Simulation summary

According to r2SCAN meta-GGA, SnPt5Si (#123) has a mean atomic volume of 15.9 Å³ per atom. According to r2SCAN meta-GGA, VB2PO8 (#81) (remark: without LO-TO splitting) has a highest Γ-point phonon frequency of 1169 cm^-1. According to a calculation of effective masses (r2SCAN on HSE06's structure, without spin-orbit coupling), In2AsSeBr (#156) has an effective hole mass mh* along the direction of smallest mass of 0.64 m_0, a vertical energy spacing from the valence band edge to the next band below of 0.00 eV, a closest approach in energy of the next band to the lowest conduction band in the vicinity of the CBM of 1.47 eV, a minimum energy spacing between the highest and second-highest valence bands near the band edge of 0.00 eV and an average effective mass of the heavier carrier (r2SCAN) of 0.96 m_0. At the r2SCAN meta-GGA level, Heusler InTiCu2 (#225) shows a magnetic moment of 0.00 Bohr magnetons per atom.